First-principles data

| compound | case | theory | remark | result |
|---|---|---|---|---|
| amorphous In-Ga-Zn-O (In:Ga:Zn = 1:3:6) | O atom (neighbours Ga at 1.80 Å (which has 4 O), Zn at 1.90 Å (4 O), Zn at 1.97 Å (5 O); 3.32 Å from the defect) at an O vacancy holding one H (charge +1; as H on metal; the missing O was bonded to 1 Ga and 3 Zn; nearest metals Zn at 1.6 Å, Ga at 2.3 Å, Zn at 2.5 Å, Ga at 3.0 Å and Zn at 3.2 Å) | r²SCAN | not checked against measurements; a learned potential made the glass; without the cell's charged background, about 0.2 eV higher per unit of positive charge; with the core hole its sign may differ | initial-state O 1s core-level binding energy shift relative to the O average in the defect-free film -0.20 eV; defect-induced initial-state shift in the O 1s binding energy of the same atom -0.55 eV |
| clean Ag(111) | band of the rock of CH3 bonded to N (the 2nd highest in wavenumber of 3 such; 2 modes per cell) at the reacting site after the step SiMe3(NMe2) → SiMe3* + NMe2*, cell area 1.2 nm² | r2SCAN+rVV10 | such values missed their lab check in r2SCAN+rVV10; the product may have lower forms | ω_harm (lowest mode of the band) 1086 cm-1; position of the band's highest-lying mode in the harmonic approximation 1117 cm-1 |
| am-In₂O₃ | O atom (bonded to 4 In; 2.82 Å from the defect) at an O vacancy holding one H (charge +1; as H on metal; the missing O was bonded to 4 In; nearest metals In at 2.0 Å, In at 2.4 Å, In at 2.5 Å, In at 2.6 Å and In at 3.4 Å) | HSE06 on r2SCAN geometries | such values missed their lab check; a learned potential made the glass; the sign means little, as η is near 1 | C_Q(¹⁷O) 1.90 MHz |
| tetragonal (P42/nmc) ZrO2 with Ga on 6.25% of the cation sites and compensating vacancies on 1.56% of the O sites | clamped to the polar phase's (111) plane at -2% biaxial strain, in its own lowest orientation, one quasi-random Zr30Ga2O63 cell | r²SCAN | the same calculation in r2SCAN+rVV10 missed its lab check; the tetragonal cell has distorted in this method | energy relative to the antipolar Pbca film -32.3 meV per formula unit |
| atomic Al adsorbed on Al/Ir-terminated IrAl(110) precovered with 9.8 Al per nm² | surface cell area 1.02 nm² | rev-vdW-DF2 | the search may have missed a lower arrangement of the layer | shortest bond from adsorbate Al to surface Al 2.66 Å; closest Al(ads)–Ir(surf) contact 3.12 Å |
| (101)-oriented α-cristobalite SiO₂ with 4.9 single surface silanol groups per square nanometer | etch step (*NH)2(*O)SiF + HF(g) + NH3(g) → (*NH)2SiF2 + *OH + NH3(g) (HF breaking the Si-O back bond, with NH3 as the proton's relay; NH in place of two of the site's O neighbours), 1.63 nm² surface cell | r2SCAN+rVV10 | the saddle covers only a later part of the step | Si-F distance at the transition state (a bond that the reaction forms) 2.61 Å; N-H distance at the transition state (a bond that the reaction forms) 1.03 Å; O-H distance at the transition state (a bond that the reaction forms) 2.05 Å; scissile F–H bond length in the transition structure 5.74 Å; scissile N–H bond length in the transition structure 1.03 Å; scissile Si–O bond length in the transition structure 1.67 Å |
| chlorinated α-Al2O3(0001), with 5.1 terminal Cl and 5.1 bridging OH per nm² | adsorbed product of the step O-H* + Zr(NMe2)4 → O-Zr(NMe2)3* + HNMe2, coverage 0.73 per nm² | r2SCAN on r2SCAN+rVV10 geometries | the product may have lower forms | vacuum level with the adsorbate relative to that of the adsorbate-free surface -1.86 eV |
| pre-reaction complex of the gas-phase protolysis Nb(CH₃O)₅ + HCOOH → Nb(CH₃O)₄(HCOO) + CH₃OH | multiplicity = 1 | ωB97X-D3(BJ) | - | Nb–O distance (bond broken in the reaction) 1.99 Å; Nb-O MBO (bond broken on reaction) 0.72; H–O distance (bond broken in the reaction) 1.01 Å; H-O MBO (bond broken on reaction) 0.88; Nb–O distance (bond formed in the reaction) 4.01 Å; Nb-O MBO (bond formed on reaction) 0.00 |
| interstitial H at the interfaces of Si₃N₄ on both polar surfaces of GaN | a-Si₃N₄/GaN(0001) (Ga face) interface 1, 5.0 Å into the a-Si₃N₄, 1 N bonded at q = +1, 1 Si bonded at q = -1 | HSE06 | one site in one model | net spin polarization N↑ − N↓ in charge state -1 0.00 μ_B; nearest-neighbour distance of the H atom (H–Si), q = -1 1.508 Å; IAO partial charge on H (charge state -1) -0.26 e |
| reaction Ru(C2H5)Cp(CO)2* → Ru(cyclo[CCHCHCHCH])(C2H5)(CO)2* + H* on Ru(0001) precovered with 7.5 CO per nm² | surface cell area 1.59 nm² | rev-vdW-DF2 | this method missed its lab check on clean surfaces' barriers | forward barrier Ea,fwd, referenced to the adsorbed reactant 0.50 eV; ETS − E(gas-phase reactant) -1.99 eV; ΔΔE_TS (covered − clean, each vs. gas phase) 0.63 eV |
| polar orthorhombic (Pca21) HfO₂ with Gd on 12.5% of the cation sites and compensating vacancies on 3.12% of the O sites | (111) thin film, in-plane biaxial strain -2%, one Hf₂₈Gd₄O₆₂ quasirandom supercell, homogeneous ferroelectric switching along the Pbcm path in which O²⁻ penetrates the cation planes | r2SCAN+rVV10 | not checked against measurements | polarisation switching barrier 179.8 meV per formula unit; energy difference between the reversed and initial states at fixed dopant positions 28.6 meV per formula unit; spontaneous polarisation along c, taken as half the switched charge 71.6 μC/cm²; spontaneous polarization in the film thickness direction 42.6 μC/cm² |
| Sb-substituted anatase TiO₂ (I41/amd) ([Sb] = 9.1×10²⁰ cm⁻³, 3.12% of Ti sites) | periodic dopant array, charge state q = 0, cell fixed to the undoped r2SCAN lattice, local symmetry -42m | r²SCAN | not checked against measurements | ⟨dNN⟩ around Sb 1.964 Å; minimum nearest-neighbour distance of Sb 1.956 Å; length of the longest bond between antimony and its nearest neighbours 1.980 Å; deviation of the antimony position from the ideal site 0.00 Å; average nearest-neighbor distance of the replaced atom in the undoped crystal 1.951 Å |